CdSnSb2 (R3m, rhombohedral); PET-OMat-S (machine-learned potential); lowest optical phonon at the zone centre (negative if imaginary): 20.47 cm⁻¹
MnFe2Ni3 (Pmmm, orthorhombic); MEAM (force field); lowest optical phonon at the zone centre (negative if imaginary): 50.23 cm⁻¹
Na3Cl2Br (P-6m2, hexagonal); PBEsol+D3; lowest optical phonon at the zone centre (negative if imaginary): 70.61 cm⁻¹
W3Ge2Si4 (C2/m); MACE-MPA-0 (machine-learned potential); lowest optical phonon at the zone centre (negative if imaginary): 122.5 cm⁻¹
GeSb2STe3 (R3m, rhombohedral); LDA; lowest optical phonon at the zone centre (negative if imaginary): 41.13 cm⁻¹
Mg2Hg2ZnTe5 (Cm); PBEsol; lowest optical phonon at the zone centre (negative if imaginary): 23.57 cm⁻¹
WReCo2P2 (Pmn21, orthorhombic); SevenNet-l3i5 (machine-learned potential); lowest optical phonon at the zone centre (negative if imaginary): 67.95 cm⁻¹
Mo2S2SeTe (Pm, monoclinic); SevenNet-0+D3(BJ) (machine-learned potential); lowest optical phonon at the zone centre (negative if imaginary): 13.18 cm⁻¹
Li3Cl2I (I4/mmm, tetragonal); LDA; lowest optical phonon at the zone centre (negative if imaginary): -98.86 cm⁻¹; mean electronic relative permittivity: 3.560; long-wavelength refractive index (mean over directions): 1.887; birefringence (extraordinary less ordinary index): -0.058
InAlS3 (R-3, rhombohedral); PBE; lowest optical phonon at the zone centre (negative if imaginary): 70.11 cm⁻¹
TaW2N3 (P-62m, hexagonal); PET-OMat-S (machine-learned potential); lowest optical phonon at the zone centre (negative if imaginary): 142.6 cm⁻¹
TiNbSi4 (P21/m); SevenNet-0 (machine-learned potential); lowest optical phonon at the zone centre (negative if imaginary): 76.00 cm⁻¹